Crystal & Symmetry & System & Theory & Remark & Result \\
\hline
tetragonal Ru2MgSc3 & P4/mmm & (001) single crystal, in-plane transport perpendicular to [100], fully diffuse surface scattering (p = 0) & r²SCAN + a Boltzmann size-effect model & not checked against measurements; its bulk resistivity comes from a calculation that missed its lab check & square-wire resistivity at 295 K (5 nm wide) 28.2 μΩ cm; square-wire resistivity at 295 K (10 nm wide) 20.5 μΩ cm; square-wire resistivity at 295 K (20 nm wide) 16.5 μΩ cm \\
orthorhombic NiAl3 & Pnma & single-crystalline, specularity parameter p = 0, average over crystal orientations & r²SCAN + a Boltzmann size-effect model & not checked against measurements; its bulk resistivity comes from a calculation that missed its lab check & square-wire resistivity at 295 K (5 nm wide) 45.8 μΩ cm; square-wire resistivity at 295 K (10 nm wide) 29.8 μΩ cm; square-wire resistivity at 295 K (20 nm wide) 21.6 μΩ cm; square-wire resistivity at 295 K (50 nm wide) 16.7 μΩ cm \\
B2 MgAu & Pm-3m & averaged over orientations, single crystal with fully diffuse surfaces & PBEsol + a Boltzmann size-effect model & not checked against measurements; its bulk resistivity comes from a calculation that missed its lab check & square-wire resistivity at 295 K (5 nm wide) 23.1 μΩ cm; square-wire resistivity at 295 K (10 nm wide) 14.3 μΩ cm; square-wire resistivity at 295 K (20 nm wide) 9.81 μΩ cm; square-wire resistivity at 295 K (50 nm wide) 7.16 μΩ cm \\
MgNiGe & Pnma & averaged over orientations, single crystal with fully diffuse surfaces & RPBE + a Boltzmann size-effect model & not checked against measurements; its bulk resistivity comes from a calculation that missed its lab check & square-wire resistivity at 295 K (5 nm wide) 55.8 μΩ cm; square-wire resistivity at 295 K (10 nm wide) 38.9 μΩ cm; square-wire resistivity at 295 K (20 nm wide) 30.2 μΩ cm; square-wire resistivity at 295 K (50 nm wide) 25.1 μΩ cm \\
B27 titanium monosilicide & - & monocrystalline with (010) top facet, current flow along [001], zero surface specularity & r²SCAN + a Boltzmann size-effect model & not checked against measurements; its bulk resistivity comes from a calculation that missed its lab check & square-wire resistivity at 295 K (5 nm wide) 78.2 μΩ cm; square-wire resistivity at 295 K (10 nm wide) 49.2 μΩ cm; square-wire resistivity at 295 K (20 nm wide) 34.3 μΩ cm \\
D023 zirconium trialuminide & I4/mmm & top surface (101), transport within that plane at right angles to [010], monocrystalline, completely diffuse boundary scattering, D0_23 ordering & r²SCAN + a Boltzmann size-effect model & not checked against measurements; its bulk resistivity comes from a calculation that missed its lab check & square-wire resistivity at 295 K (5 nm wide) 90.2 μΩ cm; square-wire resistivity at 295 K (10 nm wide) 52.7 μΩ cm; square-wire resistivity at 295 K (20 nm wide) 33.6 μΩ cm \\
MnP-type nickel monosilicide & Pnma & (110) single crystal, in-plane transport perpendicular to [001], fully diffuse surface scattering (p = 0) & r²SCAN + a Boltzmann size-effect model & not checked against measurements; its bulk resistivity comes from a calculation that missed its lab check & square-wire resistivity at 295 K (5 nm wide) 30.4 μΩ cm; square-wire resistivity at 295 K (10 nm wide) 19.2 μΩ cm; square-wire resistivity at 295 K (20 nm wide) 13.7 μΩ cm \\
β1-trinickel silicide & - & single-crystalline, specularity parameter p = 0, average over crystal orientations & PBEsol + a Boltzmann size-effect model & not checked against measurements; its bulk resistivity comes from a calculation that missed its lab check & square-wire resistivity at 295 K (5 nm wide) 93.0 μΩ cm; square-wire resistivity at 295 K (10 nm wide) 64.3 μΩ cm; square-wire resistivity at 295 K (20 nm wide) 49.5 μΩ cm; square-wire resistivity at 295 K (50 nm wide) 40.6 μΩ cm \\
eta2-AlCu & - & monocrystalline with (001) top facet, current flow along [010], zero surface specularity & r²SCAN + a Boltzmann size-effect model & not checked against measurements; its bulk resistivity comes from a calculation that missed its lab check & square-wire resistivity at 295 K (5 nm wide) 25.4 μΩ cm; square-wire resistivity at 295 K (10 nm wide) 14.6 μΩ cm; square-wire resistivity at 295 K (20 nm wide) 9.16 μΩ cm \\
tetragonal Be2Ta3 & P4/mbm & single-crystalline, specularity parameter p = 0, average over crystal orientations & PBEsol + a Boltzmann size-effect model & not checked against measurements; its bulk resistivity comes from a calculation that missed its lab check; the phonons aren't converged & square-wire resistivity at 295 K (5 nm wide) 53.6 μΩ cm; square-wire resistivity at 295 K (10 nm wide) 43.7 μΩ cm; square-wire resistivity at 295 K (20 nm wide) 39.0 μΩ cm; square-wire resistivity at 295 K (50 nm wide) 36.4 μΩ cm \\
hexagonal Ir3LuB2 & P6/mmm & monocrystalline with (0001) top facet, current flow along [11-20], zero surface specularity & RPBE + a Boltzmann size-effect model & not checked against measurements; its bulk resistivity comes from a calculation that missed its lab check; the phonons aren't converged; the lattice has imaginary phonons at 295 K in one or more functionals & square-wire resistivity at 295 K (5 nm wide) 180 μΩ cm; square-wire resistivity at 295 K (10 nm wide) 146 μΩ cm; square-wire resistivity at 295 K (20 nm wide) 130 μΩ cm \\
orthorhombic Au3Zr & Pmmn & (110) top surface, in-plane current perpendicular to [001], single crystal, fully diffuse surfaces, setting with a < b & r²SCAN + a Boltzmann size-effect model & not checked against measurements; its bulk resistivity comes from a calculation that missed its lab check & square-wire resistivity at 295 K (5 nm wide) 42.0 μΩ cm; square-wire resistivity at 295 K (10 nm wide) 33.1 μΩ cm; square-wire resistivity at 295 K (20 nm wide) 28.8 μΩ cm \\
MoPt2 & Immm & (010) top surface, current in that plane and perpendicular to [100], single crystal with fully diffuse surfaces & PBEsol + a Boltzmann size-effect model & not checked against measurements; its bulk resistivity comes from a calculation that missed its lab check; the lattice has imaginary phonons at 295 K in one or more functionals & square-wire resistivity at 295 K (5 nm wide) 61.1 μΩ cm; square-wire resistivity at 295 K (10 nm wide) 42.5 μΩ cm; square-wire resistivity at 295 K (20 nm wide) 33.3 μΩ cm \\
cubic In2RhLi & Fm-3m & single-crystalline, specularity parameter p = 0, average over crystal orientations & RPBE + a Boltzmann size-effect model & not checked against measurements; its bulk resistivity comes from a calculation that missed its lab check & square-wire resistivity at 295 K (5 nm wide) 29.2 μΩ cm; square-wire resistivity at 295 K (10 nm wide) 19.6 μΩ cm; square-wire resistivity at 295 K (20 nm wide) 14.8 μΩ cm; square-wire resistivity at 295 K (50 nm wide) 12.1 μΩ cm \\
hexagonal Ni3SrGe2 & P6_3/mmc & monocrystalline with (10-11) top facet, current flow along [-12-10], zero surface specularity & r²SCAN + a Boltzmann size-effect model & not checked against measurements; its bulk resistivity comes from a calculation that missed its lab check & square-wire resistivity at 295 K (5 nm wide) 21.8 μΩ cm; square-wire resistivity at 295 K (10 nm wide) 15.1 μΩ cm; square-wire resistivity at 295 K (20 nm wide) 11.6 μΩ cm \\
rock-salt YS & Fm-3m & (111) top surface, current along [10-1], single crystal with fully diffuse surfaces & r²SCAN + a Boltzmann size-effect model & not checked against measurements; its bulk resistivity comes from a calculation that missed its lab check & square-wire resistivity at 295 K (5 nm wide) 43.7 μΩ cm; square-wire resistivity at 295 K (10 nm wide) 33.0 μΩ cm; square-wire resistivity at 295 K (20 nm wide) 28.0 μΩ cm \\
full-Heusler Ga2RhLi & - & (001) single crystal, in-plane transport perpendicular to [110], fully diffuse surface scattering (p = 0) & r²SCAN + a Boltzmann size-effect model & not checked against measurements; its bulk resistivity comes from a calculation that missed its lab check & square-wire resistivity at 295 K (5 nm wide) 32.6 μΩ cm; square-wire resistivity at 295 K (10 nm wide) 24.0 μΩ cm; square-wire resistivity at 295 K (20 nm wide) 20.0 μΩ cm \\
ScPd & Pm-3m & averaged over orientations, single crystal with fully diffuse surfaces & PBEsol + a Boltzmann size-effect model & not checked against measurements; its bulk resistivity comes from a calculation that missed its lab check & square-wire resistivity at 295 K (5 nm wide) 27.3 μΩ cm; square-wire resistivity at 295 K (10 nm wide) 19.1 μΩ cm; square-wire resistivity at 295 K (20 nm wide) 15.1 μΩ cm; square-wire resistivity at 295 K (50 nm wide) 12.9 μΩ cm \\
CrB-type niobium monoboride & Cmcm & monocrystalline with (111) top facet, current flow along [10-1], zero surface specularity & r²SCAN + a Boltzmann size-effect model & not checked against measurements; its bulk resistivity comes from a calculation that missed its lab check & square-wire resistivity at 295 K (5 nm wide) 40.9 μΩ cm; square-wire resistivity at 295 K (10 nm wide) 25.8 μΩ cm; square-wire resistivity at 295 K (20 nm wide) 18.0 μΩ cm \\
tetragonal Ir2YSi2 & I4/mmm & monocrystalline with (100) top facet, current flow along [010], zero surface specularity & r²SCAN + a Boltzmann size-effect model & not checked against measurements; its bulk resistivity comes from a calculation that missed its lab check & square-wire resistivity at 295 K (5 nm wide) 74.6 μΩ cm; square-wire resistivity at 295 K (10 nm wide) 49.9 μΩ cm; square-wire resistivity at 295 K (20 nm wide) 37.1 μΩ cm \\
Li2PdAl & F-43m & (110) top surface, current along [1-10], single crystal with fully diffuse surfaces & r²SCAN + a Boltzmann size-effect model & not checked against measurements; its bulk resistivity comes from a calculation that missed its lab check & square-wire resistivity at 295 K (5 nm wide) 23.8 μΩ cm; square-wire resistivity at 295 K (10 nm wide) 15.4 μΩ cm; square-wire resistivity at 295 K (20 nm wide) 11.2 μΩ cm \\
α-yttrium dicarbide & - & (101) single crystal, in-plane transport perpendicular to [010], fully diffuse surface scattering (p = 0) & r²SCAN + a Boltzmann size-effect model & not checked against measurements; its bulk resistivity comes from a calculation that missed its lab check & square-wire resistivity at 295 K (5 nm wide) 28.9 μΩ cm; square-wire resistivity at 295 K (10 nm wide) 20.3 μΩ cm; square-wire resistivity at 295 K (20 nm wide) 16.0 μΩ cm \\
hcp rhenium & P6_3/mmc & monocrystalline with (0001) top facet, current flow along [11-20], zero surface specularity & PBEsol + a Boltzmann size-effect model & not checked against measurements; the lattice has imaginary phonons at 295 K in one or more functionals & square-wire resistivity at 295 K (5 nm wide) 29.4 μΩ cm; square-wire resistivity at 295 K (10 nm wide) 21.5 μΩ cm; square-wire resistivity at 295 K (20 nm wide) 17.6 μΩ cm \\
Pd3In & Pm-3m & (111) top surface, current along [10-1], single crystal with fully diffuse surfaces & r²SCAN + a Boltzmann size-effect model & not checked against measurements; its bulk resistivity comes from a calculation that missed its lab check & square-wire resistivity at 295 K (5 nm wide) 32.4 μΩ cm; square-wire resistivity at 295 K (10 nm wide) 21.1 μΩ cm; square-wire resistivity at 295 K (20 nm wide) 15.4 μΩ cm \\
L12 scandium trialuminide & - & (111) single crystal, in-plane transport perpendicular to [10-1], fully diffuse surface scattering (p = 0) & r²SCAN + a Boltzmann size-effect model & not checked against measurements; its bulk resistivity comes from a calculation that missed its lab check & square-wire resistivity at 295 K (5 nm wide) 31.1 μΩ cm; square-wire resistivity at 295 K (10 nm wide) 18.8 μΩ cm; square-wire resistivity at 295 K (20 nm wide) 12.3 μΩ cm \\
MnP-type PdSi & Pnma & averaged over orientations, single crystal with fully diffuse surfaces & PBEsol + a Boltzmann size-effect model & not checked against measurements; its bulk resistivity comes from a calculation that missed its lab check & square-wire resistivity at 295 K (5 nm wide) 42.6 μΩ cm; square-wire resistivity at 295 K (10 nm wide) 28.2 μΩ cm; square-wire resistivity at 295 K (20 nm wide) 21.0 μΩ cm; square-wire resistivity at 295 K (50 nm wide) 16.9 μΩ cm \\
alpha-BiLi & - & (100) single crystal, in-plane transport perpendicular to [010], fully diffuse surface scattering (p = 0) & r²SCAN + a Boltzmann size-effect model & not checked against measurements; its bulk resistivity comes from a calculation that missed its lab check & square-wire resistivity at 295 K (5 nm wide) 51.6 μΩ cm; square-wire resistivity at 295 K (10 nm wide) 36.4 μΩ cm; square-wire resistivity at 295 K (20 nm wide) 28.9 μΩ cm \\
tetragonal indium metal & I4/mmm & monocrystalline with (101) top facet, current flow along [010], zero surface specularity & r²SCAN + a Boltzmann size-effect model & not checked against measurements & square-wire resistivity at 295 K (5 nm wide) 25.6 μΩ cm; square-wire resistivity at 295 K (10 nm wide) 17.4 μΩ cm; square-wire resistivity at 295 K (20 nm wide) 13.4 μΩ cm \\
half-Heusler PtMgSb & - & monocrystalline with (001) top facet, current flow along [110], zero surface specularity & r²SCAN + a Boltzmann size-effect model & not checked against measurements; its bulk resistivity comes from a calculation that missed its lab check & square-wire resistivity at 295 K (5 nm wide) 36.1 μΩ cm; square-wire resistivity at 295 K (10 nm wide) 23.3 μΩ cm; square-wire resistivity at 295 K (20 nm wide) 17.0 μΩ cm \\
half-Heusler NiMgSb & - & monocrystalline with (001) top facet, current flow along [110], zero surface specularity & r²SCAN + a Boltzmann size-effect model & not checked against measurements; its bulk resistivity comes from a calculation that missed its lab check & square-wire resistivity at 295 K (5 nm wide) 31.4 μΩ cm; square-wire resistivity at 295 K (10 nm wide) 19.6 μΩ cm; square-wire resistivity at 295 K (20 nm wide) 13.7 μΩ cm \\
PtAg3 & Pm-3m & (110) top surface, current along [001], single crystal with fully diffuse surfaces & r²SCAN + a Boltzmann size-effect model & not checked against measurements; its bulk resistivity comes from a calculation that missed its lab check & square-wire resistivity at 295 K (5 nm wide) 25.3 μΩ cm; square-wire resistivity at 295 K (10 nm wide) 13.9 μΩ cm; square-wire resistivity at 295 K (20 nm wide) 8.09 μΩ cm \\
tetragonal ZnPd5P & P4/mmm & monocrystalline with (110) top facet, current flow along [1-10], zero surface specularity & r²SCAN + a Boltzmann size-effect model & not checked against measurements; its bulk resistivity comes from a calculation that missed its lab check & square-wire resistivity at 295 K (5 nm wide) 50.4 μΩ cm; square-wire resistivity at 295 K (10 nm wide) 31.5 μΩ cm; square-wire resistivity at 295 K (20 nm wide) 21.8 μΩ cm \\